Computed values

compound, space group, system, lab value, theory, remark, result
HfTaS2Se2, Cm, "2D form, 2 layers", -, optB88-vdW, -, cleaving energy 0.48 J m-2
CsGeSbBr6(11-20) surface, P312, 3.6 Å film, -, DFT (PBEsol), -, average nearest-neighbor distance 2.704 angstrom; z_max − z_min of the slab's atomic positions 3.844 angstrom; minimum distance between any two atoms 2.456 angstrom
Ir4BiSb3Se4, R3, -, -, r2SCAN meta-GGA, -, me* 0.27 mₑ
K2CrOF5, Cmcm, -, -, DFT (PBEsol), -, Voigt–Reuss–Hill shear modulus 8.34 GPa; VRH-averaged elastic modulus E 21.77 GPa; largest local spin magnetic moment μ_spin 0.836 μ_B; Poisson's ratio from the Hill-averaged bulk and shear moduli 0.306
Ti2Ni2CuAl5, P4/mbm, "(100) surface, 13.0 Å film", -, DFT (PBEsol), -, γ_surf 2.10 J m-2
RhCo7, P-6m2, "Al substituting for Co (site 1 of 3), 1 in 21", -, PET-OMat-S (machine-learned potential), -, energy of substitution -0.84 eV
NiAs-type titanium(II) sulfide, -, "Br-on-S substitution, 1 in 18", -, PET-OMAD-S (machine-learned potential), -, energy of substitution 2.16 eV
Al8C3N4, R-3m, -, -, HSE06 hybrid DFT, -, density of states within about 0.4 eV of the Fermi energy 0.073 states/eV per atom
dinickel silicide, Pnma, "Cu-on-Ni substitution (site 1 of 2), 1 in 16", -, r²SCAN-L, -, density of states within about 0.4 eV of the Fermi energy 0.415 states/eV per atom
Ge2Bi2Se5, P-3m1, -, -, DFT-LDA, without LO-TO splitting, top zone-centre optical mode 192 1/cm
TiMo3Se6Te2, Imm2, "Br-on-Se substitution (next to 3 Mo), 1 in 12", -, r²SCAN+D3(BJ), -, density of states within about 0.4 eV of the Fermi energy 0.303 states/eV per atom
Sc4CNO2(100) surface, I4/mmm, 4.5 Å film, -, HSE06 hybrid DFT, doubtful: it includes the strain energy of another functional's geometry, γ_surf 1.24 J m-2
MoWOsTe4, P-1, -, -, HSE06 hybrid DFT, -, calculated electronic band gap 0.78 eV
MgZrPtPd(110) surface, F-43m, 11.4 Å film, -, DFT (PBEsol), -, γ_surf 1.49 J m-2
Hf2CuGa, Fm-3m, "Co-on-Cu substitution, 25% Co", -, AM05, "doubtful: the cells may differ in a second way, such as a distortion that only some of them made, so their differences needn't come from the stated change", density of states within about 0.4 eV of the Fermi energy 0.641 states/eV per atom
InGa2P2Sb, Cm, "neutral Sb on the In site, 36-atom cell, from the pure elements", -, r²SCAN+D3(BJ)-ATM, -, formation energy E_f 2.20 eV
CaZn2Sn2(100) surface, I4/mmm, 9.0 Å film, -, DFT (PBEsol), -, workfunction 3.96 eV
RbFeS2O8, P-3, "neutral O vacancy (4-fold site), 36-atom cell, from the pure elements", -, HSE06 hybrid DFT, not the ground state; doubtful: it includes the strain energy of another functional's geometry, formation energy E_f 2.65 eV
Sr2Pd4CuSn3, P-4m2, -, -, HSE06 hybrid DFT, -, density of states within about 0.4 eV of the Fermi energy 0.431 states/eV per atom
Sr2InSbO6, C2/m, "P-on-O substitution (3-fold site), 1 in 18", -, SevenNet-0 (machine-learned potential), -, energy of substitution 5.61 eV
PtAg2(100) surface, P2/m, 20.8 Å film, -, HSE06 hybrid DFT, -, workfunction 4.69 eV
SrAg2In5, -, "slab cut parallel to the (010) plane, about 12 Å thick (on the ordered crystal's own axes), with Ga for the outermost In", -, HSE06 hybrid DFT, -, workfunction 4.15 eV
Fr4RbBr5, Immm, "(100) surface, 10.2 Å film", -, HSE06 hybrid DFT, -, ionisation energy 6.05 eV
kesterite Cu2ZnSnSe4, I-4, "Ge substituting for Sn, 1 in 4", undoped Cu2ZnSnSe4 (I-4): band gap = 1.0 eV (direct), r²SCANh, doubtful, calculated largest gap near EF 0.692 eV
TaW3S4Se4, Imm2, "neutral interstitial Ta, 24-atom cell, from the pure elements", -, rVV10, "doubtful: the cells may differ in a second way, such as a distortion that only some of them made, so their differences needn't come from the stated change", formation energy E_f 1.45 eV
CeAl2Ge2, P-3m1, -, -, HSE06 hybrid DFT, -, magnetization M 0.27 μ_B/atom
Hf3S4Te2, P3m1, "Zr-on-Hf substitution (site 2 of 3), 1 in 12", -, r²SCAN+D3(BJ), -, "length of lattice vector a 3.734 angstrom; c 18.65 angstrom; doped-site bond distance d_avg, averaged over the 6 nearest neighbours 2.587 angstrom; ΔV/V (per-atom volumes) 0.081 %"
Na2YbCdSb2, Pmc21, "In-on-Cd substitution, 1 in 4", -, DFT (PBEsol), -, "length of lattice vector a 4.642 angstrom; cell length b 9.214 angstrom; doped-site bond distance d_avg, averaged over the 4 nearest neighbours 2.944 angstrom; ΔV/V (per-atom volumes) 0.539 %"
Cu3AgCd2I8, C2, -, -, HLE16, -, me* 0.61 mₑ
dysprosium monosulfide, Fm-3m, -, -, r2SCAN meta-GGA, not the ground state, magnetization M 2.22 μ_B/atom
1T-NbS2, P-3m1, "Sb substituting for Nb, 1 in 9", -, mBEEF, -, density of states within about 0.4 eV of the Fermi energy 0.436 states/eV per atom
Ba2Cu6P3(10-10) surface, P-62m, 13.3 Å film, -, r²SCAN+SOC, -, calculated electronic band gap 0.00 eV